Computed values

Task: estimate the r²SCAN result for monoclinic Na$_{5}$Co$_{3}$O$_{8}$ in C2/m.
Answer: density 4.50 g cm⁻³, E$_{compound}$ − E$_{competing}$ phases 24 meV atom⁻¹, E$_{coh}$ 4.12 eV atom⁻¹ and DOS at E$_{F}$ 0.20 per eV per atom

Task: estimate the r²SCAN+D4 result for sulvanite Cu$_{3}$NbTe$_{4}$.
Answer: density 6.35 g cm⁻³ and E$_{compound}$ − E$_{competing}$ phases -84 meV atom⁻¹

Task: estimate the r²SCAN result for orthorhombic Co$_{5}$H in C222$_{1}$.
Answer: density 8.92 g cm⁻³, E$_{coh}$ 4.28 eV atom⁻¹ and DOS at E$_{F}$ 0.64 per eV per atom

Q: What does r²SCAN give for Ni4H in Pm-3m?
A: The density is 8.84 g cm⁻³, the E$_{compound}$ − E$_{competing}$ phases is 51 meV atom⁻¹, the E$_{coh}$ is 4.14 eV atom⁻¹ and the DOS at E$_{F}$ is 1.18 per eV per atom.